DFT results

When a Ga atom (bonded to 4 O; 3.20 Å from the defect) at an O vacancy holding one H (charge +1; as H on metal; the missing O was bonded to 1 Ga and 2 Zn; nearest metals Ga at 1.7 Å, Zn at 2.2 Å, Zn at 2.3 Å, Ga at 3.2 Å and Ga at 3.4 Å) in InGaZnO4 (amorphous) is calculated with r²SCAN (remark: not checked against measurements; a learned potential made the glass; without the cell's charged background, about 0.2 eV higher per unit of positive charge; with the core hole its sign may differ), the Ga 1s binding energy shift in the initial-state approximation, relative to the Ga mean in the pristine film is 0.15 eV and the change in the atom's initial-state Ga 1s binding energy on introducing the defect is -0.09 eV.